Calculations on NaLuTe2 (space group R-3m) with vdW-DF-C09 yield a volume of 29.7 Å³/atom.
With HSE06, we obtain for SrCu2O2 (space group I41/amd) a volume of 14.9 Å³/atom.
Calculations on NaBCl4 (space group Cmcm) with r2SCAN yield a volume of 23.7 Å³/atom.
With r2SCAN, we obtain for HfNb3Si2Ge2 (space group Pm) a volume of 16.4 Å³/atom.